{"formula": "Si vacancy with added 2 H near the interface of SiO2 on Si0.75Ge0.25(001) strained to Si", "case": "0.9 Å into the Si0.75Ge0.25 from interface 1", "xc": "DFT (r2SCAN)", "remark": "one site in one model; this method missed its lab check", "r(O-H) at charge 0 [angstrom]": 0.969, "oxygen–hydrogen harmonic stretching wavenumber, charge state 0 [cm⁻¹]": 3606, "anharmonic oxygen-hydrogen stretching wavenumber, charge 0 [cm⁻¹]": 3354, "harmonic O-D stretch wavenumber at charge state 0 [cm⁻¹]": 2625, "anharmonic O-deuterium stretching vibrational frequency in the 0 charge state [cm⁻¹]": 2492}